Computed values

| formula | symmetry | system | functional | remark | result |
|---|---|---|---|---|---|
| gaseous Si(NMe2)(OH) | - | name: (dimethylamido)(hydroxo)silicon | binary-encounter-Bethe (BEB) theory on G0W0 levels//ωB97X-D3(BJ) | this method missed its lab check | peak total electron-impact ionisation cross-section 13.8 Å² |
| NiSi2 | Fm-3m | C at a vacancy of Ni near Ni on Si's site | DFT (r2SCAN) | the real crystal may never be dilute in its defects; may depend on the cell's size | relaxation volume in a 192-site supercell -6.8 Å³; shortest defect–Si distance 1.82 Å; Q_Bader(C), defect atom -2.65 e |
| hydroxylated (101) face of α-cristobalite SiO2 with 4.9 OH nm⁻² present as single silanols | - | band of the C-C stretch of CH3 bonded to C (one mode per cell) at the reacting site after the step O-SiMe3* + AlMe2(OiPr) → O-AlMe(OiPr)* + SiMe4 (earlier: SiMe3(NMe2) binds at O-H and loses NMe2 as HNMe2), 1.6 nm² surface cell | rev-vdW-DF2 | not checked against measurements; the product may have lower forms | IR band intensity per simulation cell (electric field along the surface normal) 0.2 km/mol |
| Si(100)-(2×1), with one H on each dimer atom | - | reaction Si-H* + Ge(OEt)4 → Si-Ge(OEt)3* + EtOH (ligand exchange on a hydrogen-ended surface), 1.18 nm² cell | rev-vdW-DF2//r²SCAN+rVV10 | not checked against measurements | adsorption energy prior to reaction (negative values indicate binding) -0.60 eV; overall reaction energy ΔE (isolated reactants → isolated products) -0.49 eV; ΔE_rxn (separated reactants → separated products, best site found) -0.64 eV; reaction energy ΔEr before product desorption, referenced to the separated reactants -1.07 eV; desorption energy of the gas-phase product 0.58 eV |
| gas-phase reaction MoH(O)2I + H2 → MoH2(O)2 + HI | - | - | ωB97M-V//ωB97X-D3(BJ) | this method missed its lab check on transition metals' reaction enthalpies | enthalpy change of the reaction at 298 K 127.9 kJ/mol; ΔGr at 1 bar and 100 °C 121.6 kJ/mol; ΔGr at 1 bar and 200 °C 120.3 kJ/mol; ΔGr at 1 bar and 300 °C 119.1 kJ/mol; ΔGr at 1 bar and 400 °C 118.1 kJ/mol |
| amorphous InGaZnO4 with 6.9 OH/nm² | - | band of the bend of OH bonded to Ga and In (the lower in wavenumber of 2 such; one mode per cell) at the reacting site before the step O-H* + Si2Cl6 → O-Si(SiCl3)Cl2* + HCl (SiCl3 = trichlorosilyl), 1.2 nm² surface cell | DFT (PBEsol) | not checked against measurements; one small patch, and a learned potential made the glass; less sure, as it couples to atoms that were held | IR band intensity per simulation cell (electric field along the surface normal) 17 km/mol |
| o-HfO2 | Pca21, No. 29 | indium incorporated on the hafnium sublattice, total magnetic moment 1 μB for q = 0 and 0 μB for q = -1 | DD-r²SCAN | the same atoms are lower as another defect; from an extrapolated curve; such values missed their lab check | Franck–Condon relaxation energy in charge state 0 after a vertical transition from charge state -1 1.13 eV; Huang–Rhys factor in charge state 0, starting from the geometry of charge state -1 36 |
| GaN | - | rhenium incorporated on the gallium sublattice, charge +2, spin 1, about C3v symmetry, nucleus: Ga with 4 N at 1.92 to 2.02 Å, 3.25 Å from the atom with the most spin, mean of 6 alike | DD-PBE0 on HSE06 geometries | - | ⁶⁹Ga quadrupole coupling constant 28.3 MHz; atomic spin population (Voronoi partitioning) 0.015 electrons |
| amorphous Ga-Zn-O with Ga:Zn = 1:5 | - | O atom (bonded to 1 Ga and 2 Zn; 3.92 Å from the defect) at interstitial H (charge +1; as a hydroxyl; nearest metals Zn at 2.3 Å, Zn at 2.3 Å, Zn at 2.5 Å, Zn at 2.6 Å and Zn at 2.6 Å) | LAK on r²SCAN geometries | such values missed their lab check; a learned potential made the glass | C_Q(¹⁷O) 2.97 MHz |
| TaSi2 | P6222, No. 180 | iron incorporated on the silicon sublattice, chemical potentials bounded by the elemental phases or spontaneous vacancy formation, competing compounds not considered | optB86b-vdW on r²SCAN geometries | not checked against measurements | dissolution energy of Fe from bulk Fe (Ta-rich) 0.46 eV; dissolution energy of Fe from bulk Fe (Si-rich) 1.14 eV |
| the reaction Al(CH3CH(CH2)CH3)I* → Al(CH3CH(CH2)CH3)* + I* on Al/Cu-terminated η2-CuAl(001) (axes b < c < a) | - | - | harmonic transition-state theory on rev-vdW-DF2 | this method missed its lab check on barriers | log₁₀ of the forward rate constant kf (s⁻¹) at 200 °C 10.5; log₁₀ of the forward rate constant kf (s⁻¹) at 300 °C 10.8; log₁₀ of the forward rate constant kf (s⁻¹) at 400 °C 11.0; base-10 logarithm of the per-site reverse rate constant in s⁻¹ at 300 °C and unit coverages 10.1 |
| the reaction SiH3CH3* → SiH2CH3* + H* on Si-terminated MnP-type RhSi(011) (axes b < a < c) precovered with 10.1 F per nm² | - | 1.58 nm² cell | RPBE//rev-vdW-DF2 | the layer has a lower arrangement that the search missed; the surface itself rearranges; counts from the reactant's rearranged layer; may include a further rebuilding of the surface; the barrier may be too low, as DFT didn't follow the whole path; it binds differently on the clean surface | ETS(covered) − ETS(clean), both relative to the gas phase 0.23 eV |
| clean Cu(111) surface | - | O atom (bonded to C and Si; one of 2 alike) of intact adsorbed SiPh(OMe)3, adsorption density 0.67 nm⁻² | r²SCAN on r²SCAN+rVV10 geometries | - | Bader atomic charge q(O) in the electronic ground state -1.39 e; spread of initial-state O 1s binding-energy shifts over like sites (maximum minus minimum) 0.31 eV |
| Rh substituting for one Ru atom at a depth of 3.0 Å in Ru(10-10) | - | - | BEEF-vdW on rescaled rev-vdW-DF2 geometries | the same calculation in rev-vdW-DF2 missed its lab check on pure metals | Rh_Ru defect formation energy with chemical potentials from solid Rh and solid Ru 0.05 eV; impurity segregation energy, E(this site) − E(same site type 4.6 Å deep) 0.09 eV |
| SiMe2(NMe2)2 adsorbed on fluorinated bixbyite Y2O3(111), with 3.1 bridging F per nm² | - | associative (non-dissociative) adsorption at 0.52 nm⁻² | RPBE-D3//r²SCAN+rVV10 | not checked against measurements | Ead (negative values indicate attraction to the surface) -1.19 eV |
| step SiH3Cl* → SiH3* + Cl* on Cp-precovered NiSi(111) (Ni/Si termination, 1.9 Cp nm⁻²) | - | supercell area of 1.54 nm² | r²SCAN+rVV10//rev-vdW-DF2 | the same calculation in rev-vdW-DF2 missed its lab check on clean surfaces' barriers; the clean surface was searched harder than the layer; it binds differently on the clean surface; the clean surface's cell may differ in width | ETS(covered) − ETS(clean), both relative to the gas phase -0.54 eV |
| CuZn | Pm-3m | cleavage on the (100) plane | DFT (r2SCAN) | this method missed its lab check; leaves out plastic flow and lattice trapping | ideally brittle (Griffith) mode I toughness, minimised over crack front orientation 0.53 MPa m^0.5; ideally brittle (Griffith) mode I toughness, maximised over crack front orientation 0.68 MPa m^0.5 |
| clean bixbyite In2O3(111) surface | - | Cl atom (bonded to 2 In of the surface) of reacted BCl3 (split into BCl2 (on O) and Cl (on In)), adsorption density 0.56 nm⁻² | r²SCAN+rVV10 | other products may be lower | smallest r(Cl–In) to a substrate atom 2.64 Å; d_max(Cl–In) to the surface 2.81 Å; height above the topmost non-hydrogen atom of the adsorbate-free surface 0.8 Å |
| fluorine incorporated in place of oxygen in an amorphous oxide of In, Ga and Zn in the atomic ratio 1:2:1 | - | O site, pre-defect nearest-neighbor distances 1.84 Å (Ga), 1.93 Å (Ga), 2.10 Å (In), 2.30 Å (Zn) | hybrid DFT (HSE06) | a learned potential made the glass; not checked against measurements; one site in one model | Fermi level, counted upwards from the conduction band minimum, at which the ion takes two electrons and parts into a neutral O vacancy and a distant ion (charge +1) 0.26 eV |
| gaseous CoHBr(CO)2(NO) | - | - | PW6B95-D3(BJ)//ωB97X-D3(BJ) | spin-contaminated | singlet–triplet gap (ET − ES) 37.1 kJ/mol |
| Al(CH3)2Cl* on Al/Ru-terminated RuAl(110) | - | - | detailed balance with unit sticking on optB88-vdW//rev-vdW-DF2 | the same calculation in rev-vdW-DF2 missed its lab check on binding energies; some starts fell apart, so it may be short-lived | desorption rate constant at 200 °C, log10(k/s⁻¹) -1.6; desorption rate constant at 300 °C, log10(k/s⁻¹) 1.8; desorption rate constant at 400 °C, log10(k/s⁻¹) 4.1 |
| amorphous In-Ga-O with In:Ga = 1:5 | - | O atom (neighbours Ga at 1.86 Å (which has 4 O), Ga at 1.92 Å (5 O), In at 2.12 Å (5 O); 3.59 Å from the defect) at an O vacancy (charge 0; the missing O was bonded to 1 In and 2 Ga; nearest metals Ga at 1.5 Å, In at 1.8 Å, Ga at 2.3 Å, Ga at 3.2 Å and Ga at 3.4 Å), broadening width 1 eV, energies corrected to reproduce the experimental peak in ZnO | r²SCAN with a full core hole | not checked against measurements; a learned potential made the glass | X-ray absorption cross-section σ at O K-edge peak 1 of 3 0.92 Mb; O K-edge absorption cross section at the 2nd of 3 peaks 0.97 Mb; oxygen K-edge X-ray absorption cross section at peak 3 of 3 0.47 Mb |
| ordered Hf0.5Zr0.5O2 | Pc, No. 7 | silver incorporated on the hafnium sublattice, polar orthorhombic phase, Hf and Zr in alternate (001) planes, charge -1, atom: Ag with 6 O at 2.02 to 2.58 Å, part of the defect | r²SCAN ΔSCF | such values missed their lab check, which had only other elements | initial-state term of ΔEB(Ag 3d) (reference: Ag on the Hf site, defect charge -3) 5.31 eV |
| Al3Sc | Pm-3m, No. 221 | randomly distributed substitutional Rh on Al sites, 12.0 defects per 100 lattice sites, i.e. 16% of the Al sublattice | LDA on PBEsol geometries | - | N(EF) 0.46 states/(eV atom) |
| adatom on Ni(111) | - | reaction Ni* + CO(g) → Ni(CO)(g) at the added Ni atom (originally bonded to 3 Ni), 1.30 nm² supercell | RPBE//r²SCAN+rVV10 | not checked against measurements | overall reaction energy, normalised to the number of atoms removed 0.80 eV |
| OsAl | Pm-3m, No. 221 | vacancy-mediated gold diffusion, on the Al sublattice, in a pair with one Al vacancy | DFT (r2SCAN) | this method missed its lab check; a lower, disordered structure isn't counted; an upper bound | activation energy for diffusion with a frozen-in vacancy concentration 3.61 eV |
| bromellite (BeO) | - | silver interstitial, lowest-energy structure on the migration pathway | hybrid DFT (HSE06) | a rival form or path lies close; not checked against measurements | relaxation volume in charge state 0 24.5 Å³ |
| the third intermediate in the aqueous cleavage of the Ge-O bond of Ge(OH)2F-OSiH3 (a cluster model of SiGe's oxide) by OH⁻ | - | 3 further explicit waters, etchant at 1 mol/L, associative path; at this point: adduct | B3LYP-D4/C-PCM | - | length of the Ge–O bond to the leaving group 1.872 Å |
| wz-ZnO:Na,Y with 16.7% Na and 16.7% Y as percentages of all cation sites | - | zero stress, one Zn32Na8Y8O48 special quasirandom structure (SQS) | hybrid DFT (HSE06) | not checked against measurements; functionals disagree widely | kt2 (electromechanical coupling) 28.3 % |
| the gas-phase protolysis Mo(CH3O)F5 + CH3OH → Mo(CH3O)2F4 + HF | - | - | r²SCAN-D4//ωB97X-D3(BJ) | the same calculation in ωB97M-V missed its lab check on activation energies | enthalpy of the singlet transition state relative to the separated reactants at 298 K 26.1 kJ/mol |
| 4H-SiC | - | silicon-hydrogen pair (Si_C–H_i), C_h site, net magnetic moment 0 μB at q = +1 and 1 μB at q = 0, not the lowest-energy form but a metastable one at q = +1 | hybrid DFT (HSE06) | one charge is never the lowest (negative U); from an extrapolated curve; such values missed their lab check | Franck–Condon relaxation energy in charge state 0 after a vertical transition from charge state +1 1.46 eV |
| SnF4(001) facet | - | ligand transfer F* + Sn(acac)2 → acac* + SnF(acac), which hands acac to a top Sn atom (originally bonded to 6 F), 1.65 nm² supercell | RPBE//r²SCAN+rVV10 | r2SCAN+rVV10 missed its lab check on barriers; a higher saddle may lie on the way; the saddle covers only a later part of the step; the saddle covers only part of the step | reverse activation energy from the adsorbed products 0.12 eV |